Calculated properties

rev-vdW-DF2 gives the splitting of surface-bound HF into adsorbed fluorine and hydrogen atoms on Al-terminated Ni2Al3(10-11) a length of the breaking F-H bond in the transition state of 1.08 Å, a TS imaginary mode frequency with a frozen slab (absolute value) of 213 cm-1, a net Bader charge on the adsorbate in the activated complex of -0.45 e and an E_ZPE(TS) − E_ZPE(IS) of -0.08 eV.